Calculated properties

With r2SCAN, we obtain for an O atom (bonded to 2 In and 2 Zn; 3.61 Å from the defect) at interstitial H (charge +1; as a hydroxyl; nearest metals Zn at 2.2 Å, Zn at 2.5 Å, In at 2.6 Å, In at 2.7 Å and Ga at 2.9 Å) in a-InGaZnO (In:Ga:Zn = 5:1:6) (remark: not checked against measurements; a learned potential made the glass; without the cell's charged background, about 0.2 eV higher per unit of positive charge; with the core hole its sign may differ) an O 1s binding energy shift in the initial-state approximation, relative to the O mean in the pristine film of 0.09 eV and an initial-state chemical shift of the O 1s XPS binding energy from the same atom's defect-free value of 0.10 eV.

Calculations on the reaction N-H* + HfCp(NMe2)3 → N-Hf(C5H5)(NMe2)2* + HNMe2 (HfCp(NMe2)3 = (cyclopentadienyl)tris(dimethylamido)hafnium) at a full inhibitor layer of butylamine (bound by BuNH2 → C4H11N*; 1.7 per nm²) on amorphous Si3N4 film surface with NH2 and NH site densities of 4.3 and 4.3 nm⁻², respectively (1.16 nm² periodic slab model) with optB88-vdW//r2SCAN+rVV10 (remark: not checked against measurements; its edge-sharing tetrahedra may be unusually reactive; one patch of a glass that a learned potential made; the separated products may be too high; the slab has a lower form) yield a ΔEr for non-interacting reactants going to non-interacting products of -0.79 eV.

Calculations on oxygen vacancy in 4:2:3 amorphous In-Ga-Zn oxide (In:Ga:Zn cation ratio) (168-atom cell, configuration 3) with DD-PBE0 (remark: a learned potential made the glass; not checked against measurements; corrected for the glass's own relaxation) yield a percolation barrier for migration, referenced to the deepest site, charge +2 of 1.66 eV.

With r2SCAN-D4//ωB97X-D3(BJ), we obtain for the gas-phase dissociative ionization e⁻ + GaCl3(thf) → GaCl2(thf)⁺ + Cl + 2 e⁻ (thf: tetrahydrofuran) (remark: not checked against measurements) a 0 K thermochemical limit for the reaction of 10.83 eV.

Calculations on the fluorine–nitrogen complex (F(O)–N(O)) in alpha-alumina (q = 0, point group C1) with r2SCAN yield a mean separation of the defect's nitrogen atom from 4 neighbouring aluminum atoms of 1.860 angstrom, a mean separation of the defect's fluorine atom from 2 neighbouring aluminum atoms of 1.891 angstrom and a total spin moment m_spin of 0 μ_B.

With optB88-vdW//rev-vdW-DF2, we obtain for OCHNCHC(O)O(a) → CHNCHO(a) + CO2(a) on the copper (111) surface (remark: the same calculation in rev-vdW-DF2 missed its lab check) an energy barrier for the surface reaction from the adsorbed initial state of 0.94 eV.

Calculations on the gas-phase ligand-exchange reaction PtCl2(CO)2 + Al(CH3)3 → Pt(CH3)Cl(CO)2 + Al(CH3)2Cl with transition-state theory with Eckart tunneling on PBE0-D3(BJ)//ωB97X-D3(BJ) (remark: not checked against measurements; overstated, as the saddle lies below the reactants) yield a log10 k at 100 °C (high-pressure limit, k in cm³ molecule⁻¹ s⁻¹) of -15.0, a log10 k at 200 °C (high-pressure limit, k in cm³ molecule⁻¹ s⁻¹) of -15.1, a log10 k at 300 °C (high-pressure limit, k in cm³ molecule⁻¹ s⁻¹) of -15.0 and a log10 k at 400 °C (high-pressure limit, k in cm³ molecule⁻¹ s⁻¹) of -15.0.

With rev-vdW-DF2//r2SCAN+rVV10, we obtain for the reaction Si2H6(g) → Si2H5* + H* (dissociative adsorption) at the two atoms of the upper terrace's last dimer (bare Si and bare Si) on otherwise H-passivated Si(001)-2×1 surface with rebonded SB steps (4.73 nm² simulation cell) (remark: not checked against measurements; a bare dimer is flat rather than buckled in some state) a pre-reaction adsorption energy, negative when bound of -0.37 eV and an E_rxn (product vs. separated reactants) of -2.21 eV.

Calculations on Al-terminated CsCl-type NiAl(100) with one adsorbed Al atom per cell (simulation cell covering 131 Å² of surface) with r2SCAN (remark: not checked against measurements) yield a k∥-conserving fraction of electron reflection of 0.69 and a fraction of electrons reflected into a different band of 0.03.

Calculations on H at the coincidence interface of Mo(110) with Si-terminated 3C-SiC(111) (one solute atom per 0.84 nm², matched at 6:5 surface cells, rotated by 19.5°, SiC strained by 2.3% and 0.2%) with RPBE (remark: the same calculation in r2SCAN missed its lab check; an idealized interface, with no sites tried inside the SiC; includes a transfer of charge that parted faces wouldn't have) yield a solute-induced change in the work of separation per solute atom in the Rice-Wang model, solute on the SiC side after fracture (negative = embrittling) of -1.43 eV.

With optB88-vdW//rev-vdW-DF2, we obtain for *AlI2 → *AlI + *I on Al3Ti(110) (Al-terminated) (remark: the same calculation in rev-vdW-DF2 missed its lab check; the top lies below the separated reactants or products) an energy barrier for the surface reaction from the adsorbed initial state of 0.24 eV.

Calculations on SiF3I(ads) → SiF2I(ads) + F(ads) on Si-terminated C54-phase TiSi2(111) with harmonic transition-state theory on RPBE//rev-vdW-DF2 (remark: a lower path, on which other bonds change too, may exist; only an estimate, as no saddle converged) yield a base-10 logarithm of the per-site reverse rate constant in s⁻¹ at 300 °C and unit coverages of 2.1 and a common logarithm of the reaction probability per molecule striking the surface from the gas at 300 °C of -14.1.

Calculations on the electron-induced ion-pair dissociation of gaseous Rh(CO)(N2) into N2⁺ and Rh(CO)⁻ with PBE0-D3(BJ)//ωB97X-D3(BJ) (remark: not checked against measurements) yield a 0 K thermochemical limit for the reaction of 15.43 eV.

With binary-encounter-Bethe (BEB) theory on Hartree-Fock orbitals with an ωB97M-V threshold, we obtain for gaseous Ag(PMe3) (name: (trimethylphosphine)silver) (remark: not checked against measurements; Hartree-Fock's electronic state may differ from DFT's) an electron-impact ionization rate constant (Maxwellian EEDF, Te = 2 eV) of 4.1e-15 m³/s, an electron-impact ionization rate constant (Maxwellian EEDF, Te = 3 eV) of 1.3e-14 m³/s, an electron-impact ionization rate constant (Maxwellian EEDF, Te = 5 eV) of 4.4e-14 m³/s and an electron-impact ionization rate constant (Maxwellian EEDF, Te = 10 eV) of 1.5e-13 m³/s.

With HSE06 band edges on the r2SCAN+rVV10 line-up, we obtain for a slab of hexagonal wurtzite Al0.67Sc0.33N(0001) in contact on both sides with the (0001) surface of short-circuited rhenium electrodes (film thickness 8 cation layers, ordered zigzag chains of the minor cation, hcp Re constrained to the film's in-plane lattice, abrupt junctions, one domain) (remark: this method missed its lab check) an n-type SBH (polarization away from the interface) of 1.55 eV, a φBn at the interface where P points from the film into the electrode of 1.65 eV, a p-type SBH (polarization away from the interface) of 2.69 eV and a hole barrier height for polarization directed toward the interface of 2.59 eV.

Calculations on the gas-phase ion-pair formation e⁻ + W(O)Me → WMe⁺ + O⁻ + e⁻ with ωB97M-V//ωB97X-D3(BJ) (remark: not checked against measurements) yield a 0 K thermochemical limit for the reaction of 13.09 eV.

Calculations on an In atom (bonded to 5 O; 3.61 Å from the defect) at an O vacancy holding one H (charge +1; as H on metal; the missing O was bonded to 1 In and 3 Zn; nearest metals Zn at 2.0 Å, Zn at 2.1 Å, Zn at 2.4 Å, In at 2.5 Å and In at 3.0 Å) in a-InGaZnO (In:Ga:Zn = 3:1:1) with r2SCAN (remark: such values missed their lab check, which had only other elements; a learned potential made the glass) yield a ¹¹⁵In quadrupolar coupling constant C_Q of 237 MHz and an EFG tensor asymmetry of 0.85.

Calculations on a substitutional magnesium impurity at the silicon site (Mg(Si)) in quartz (silica) (P3221) (charge -1, spin 1/2, about C1 symmetry, nucleus: Mg with 4 O at 1.84 to 2.01 Å, part of the defect, 2.01 Å from the atom with the most spin) with HSE06 (remark: HSE06, which gave the structure, may spread the hole too far; the isotropic part lacks core polarization) yield a ²⁵Mg A-tensor eigenvalue closest to zero of 2.55 MHz, a ²⁵Mg A-tensor eigenvalue ranked second by absolute value of 3.11 MHz and a ²⁵Mg principal hyperfine coupling constant of largest magnitude of 3.22 MHz.

With r2SCAN + Boltzmann transport, we obtain for C49 zirconium disilicide (remark: this method missed its lab check) an EMFP at 295 K, ∥ a (ρλ product / phonon-limited resistivity) of 15.3 nm, an electron mean free path in the b direction at 295 K, as the ρλ product over the electron-phonon resistivity of 12.3 nm, an electron mean free path λ along c at 295 K, from the ρλ product and the phonon-limited resistivity of 15.2 nm, a λe along a (current-weighted, T = 295 K) of 17.0 nm, an electron mean free path along [010], weighted by contribution to the current, at 295 K of 13.1 nm and a current-weighted electron MFP along c at 295 K of 16.7 nm.

With LDA, we obtain for ZrO2 in the polar orthorhombic Pca2_1 structure with Y replacing 6.25% and Ce replacing 3.12% of the cations, charge-balanced by vacancies on 1.56% of the O sites (0 GPa, one Zr29Y2CeO63 quasirandom supercell, lowest of the unconstrained ferroelectric switching paths found, 32 formula units) (remark: not checked against measurements) a polarisation switching barrier of 25.5 meV per formula unit.

With scalar-relativistic LDA, we obtain for an isolated neutral Sr–Lu atom pair (lowest state found, classical two-body scattering using the repulsive portion of V(R), COM collision energy) (remark: not checked against measurements) a cross section for momentum transfer at an energy of 100 eV of 5.03 Å², a cross section for momentum transfer at an energy of 300 eV of 3.18 Å², a cross section for momentum transfer at an energy of 1000 eV of 1.79 Å² and a cross section for momentum transfer at an energy of 3000 eV of 0.998 Å².

Calculations on tricarbonyl(trimethylenemethane)ruthenium adsorbed on a full inhibitor layer of aniline (bound by aniline + OH* → C6H6N* + H2O; 2.7 per nm²) on amorphous TiO2 film surface with an areal OH density of 4.1/nm² (1.46 nm² periodic slab model) with transition-state theory on r2SCAN+rVV10 (remark: not checked against measurements; one patch of a glass that a learned potential made; with estimated vibrations) yield an Arrhenius E_des for intact molecular desorption at 250 °C of 0.81 eV, a log10 of the frequency factor for molecular desorption in s⁻¹ at 250 °C of 17.6, a log10 of the first-order rate constant for molecular desorption in s⁻¹ at 150 °C of 7.9, a log10 of the first-order rate constant for molecular desorption in s⁻¹ at 250 °C of 9.8 and a log10 of the first-order rate constant for molecular desorption in s⁻¹ at 350 °C of 11.0.

With r2SCAN-D4/SMD//B3LYP-D4, we obtain for the aqueous cleavage of the Si-O bond of Si(OH)3-OSi(OH)3 (a cluster model of SiO2) by water (helped by NH4⁺) (associative alternative to the lowest reaction path identified, at 1 M etchant with 3 more explicit waters) (remark: this method missed its lab check) a ΔG‡ at 25 °C (maximum rise in G from the reactants or any prior minimum) of 77.0 kJ/mol.

Calculations on the gas-phase reaction TaF2 → TaF + F with r2SCAN-D4//PBE0-D3(BJ) (remark: a ground state's spin is unsure; spin-orbit coupling is treated only roughly; the program warned about an electronic state) yield a bond dissociation enthalpy (BDE) at 298 K of 688.4 kJ/mol.